1. pristine monoclinic HfO2(001), surface O atom (bonded to 2 Hf, and to Mo of the adsorbate; 0.1 Å above the adsorbate-free surface's top heavy atom) beside reacted MoO2Cl2 (split into ClMoO2 (on Hf and O) and Cl (on Hf)), adsorbed at an areal density of 0.95/nm²: r²SCAN+rVV10 (remark: the surface is metastable, as it has a lower form; other products may be lower) shortest bond length O-Hf 2.15 Å, longest bond length O-Hf 2.18 Å, bond length O-Mo (to the adsorbate) 1.90 Å